Calculated properties

1. Zr₅Ir in C2/m: r2SCAN resistivity times mean free path along worst axis 17.3 ×10⁻¹⁶ Ω m²
2. CaY2Te4 in Imma: r2SCAN+rVV10 bulk modulus 38 GPa
3. YGa2Ge2 in P-3m1: r2SCAN mean Bader charge (Y) 1.67 e, mean Bader charge (Ga) 0.20 e, mean Bader charge (Ge) -1.04 e
4. β-cadmium monouranate: r2SCAN shifted to the HSE06 gap+SOC onset of direct absorption at 1 per μm 3.69 eV, calculated onset above band gap 0.12 eV, onset of direct absorption at 10 per μm 4.10 eV, direct absorption at 589 nm 0.00 per μm, efficiency of an ideal solar cell 0.5 μm thick by direct absorption 0.6 %
5. La₂ZnIn₃ in Pmm2: r2SCAN colour CIELAB (L*) 76, colour CIELAB (a*) 4, colour CIELAB (b*) 4, colour CIELAB (C*) 5
6. C₁₂H₂₄MnN₁₀O₈ in P1̄: r2SCAN+rVV10 distance to the next valence band of its spin 0.28 eV, distance to the valence top of the other spin 1.54 eV
7. Y₅Zn in P4/mmm: r2SCAN resistivity times mean free path along worst axis 228 ×10⁻¹⁶ Ω m²
8. C8H16CuIN4S2 in C2/c: r2SCAN+rVV10 quadrupole coupling size (S) 35.4 MHz, highest NQR line (S) 17.8 MHz, field gradient Vzz (I) 20.6 ×10²¹ V/m², field gradient's asymmetry (I) 0.13, quadrupole coupling size (I) 343 MHz, highest NQR line (I) 103 MHz
9. Ba3(AsO4)2 in R-3m: r2SCAN mean Bader charge (Ba) 1.65 e, mean Bader charge (As) 2.78 e, mean Bader charge (O) -1.31 e
10. Ni3IrSi2 in Pmc21: r2SCAN mean Bader basin volume (Ni) 11.0 Å³, mean Bader basin volume (Ir) 17.4 Å³, mean Bader basin volume (Si) 9.5 Å³
11. MgHf₄InN₂ in P6̄m2: r2SCAN nearest neighbours (Hf–N) 2.24 Å, nearest neighbours (Hf–In) 3.08 Å, nearest neighbours (Mg–Hf) 3.18 Å
12. MgCd₂O₃ in Cmc2₁: r2SCAN elastic constant (C11) 158 GPa, elastic constant (C12) 107 GPa, elastic constant (C13) 93.8 GPa, elastic constant (C22) 157 GPa, elastic constant (C23) 94.6 GPa, elastic constant (C33) 117 GPa
13. Ba2In7Sn in P-4m2: r2SCAN states at the Fermi level 0.27 per eV per atom
14. Y₂Ir₃Si₄ in Cmce: r2SCAN field gradient Vzz (Y) -4.79 ×10²¹ V/m², field gradient's asymmetry (Y) 0.69
15. CuCr₄O₁₂ in C2: r2SCAN+U site moments (Cu) -0.43 μB
16. MgCo₂V₂O₈ in C2/m: r2SCAN+U electron mass (at 22° from [101]) 5.6 m_e, electron mass (at 12° from [10−1]) 10 m_e, electron mass (along b) 11 m_e
17. Ca₄Ru₆O₁₉ in I23: r2SCAN elastic constant (C11) 210 GPa, elastic constant (C12) 53.9 GPa, elastic constant (C44) 21.7 GPa
18. Ga₂Nb₃S₆ in R32: r2SCAN+rVV10 quadrupole coupling size (S) 4.74 MHz, highest NQR line (S) 2.49 MHz
19. KLi₃TiO₄ in P1̄: r2SCAN shifted to the HSE06 gap refractive index at long wavelengths 1.75, electronic permittivity 3.06, refractive index at 589 nm 1.77, birefringence at long wavelengths 0.009, birefringence at 589 nm 0.009, Abbe number 41
20. Sr₂Rh₄Sn₃As in P4̄m2: r2SCAN plasma frequency 3.56 eV, rms Fermi velocity 4.66 ×10⁵ m/s, resistivity times mean free path 19.9 ×10⁻¹⁶ Ω m², lowest plasma frequency 2.14 eV, highest plasma frequency 4.09 eV, resistivity times mean free path along best axis 15.1 ×10⁻¹⁶ Ω m²
21. Ag4BiF10 in I4/m: HSE06 sizes of the largest moments within atomic spheres (Ag) 0.50 μB, sizes of the largest moments within atomic spheres (F) 0.19 μB
22. Y₄SnC₂Bi in P6̄m2: r2SCAN absorption of a small sphere in water (400 to 700 nm) 23 μm²/μm³, absorption of a small sphere in water (700 to 1350 nm) 5.8 μm²/μm³
23. CsLaTeBr₂ in Cmcm: HSE06 calculated least direct gap 1.83 eV, calculated band gap with spin-orbit coupling 1.53 eV, calculated least direct gap with spin-orbit coupling 1.53 eV
24. MnNi₂Rh in P4/mmm: r2SCAN mean Bader charge (Mn) 0.78 e, mean Bader charge (Ni) -0.09 e, mean Bader charge (Rh) -0.60 e